DFT results

Q: What does GGA-PBEsol give for Li$_{2}$MgC$_{2}$O$_{6}$ (space group R$\bar{3}$)?
A: The lowest Γ-point phonon frequency excluding acoustic modes (imaginary reported as negative) is 118.9 1/cm.

Q: What does GGA-PBEsol give for Mo16AgAu (space group C2/m)?
A: The lowest Γ-point phonon frequency excluding acoustic modes (imaginary reported as negative) is 47.85 1/cm.

Q: What does GGA-PBEsol give for LuBiO$_{4}$ (space group P2$_{1}$/c)?
A: The lowest Γ-point phonon frequency excluding acoustic modes (imaginary reported as negative) is 53.48 1/cm.

Q: What does optPBE-vdW give for Ca$_{2}$Zn$_{5}$Al$_{2}$ (space group P4/mmm)?
A: The lowest Γ-point phonon frequency excluding acoustic modes (imaginary reported as negative) is -46.39 1/cm.